DFT results

HSE06 on r2SCAN geometries predicts that a Zn atom (bonded to 5 O; 3.19 Å from the defect) at an O vacancy holding one H (charge -1; as H on metal; the missing O was bonded to 2 Ga and 1 Zn; nearest metals Ga at 1.9 Å, Zn at 2.5 Å, Ga at 2.9 Å, Ga at 3.1 Å and In at 3.6 Å) in InGaZnO4 in the amorphous phase (remark: such values missed their lab check; a learned potential made the glass; metals trap two of the electrons, and in HSE06 such forms are almost never as stable as charge +1; includes a lasting rearrangement of the glass) has a ⁶⁷Zn NMR quadrupolar coupling parameter C_Q of -10.0 MHz.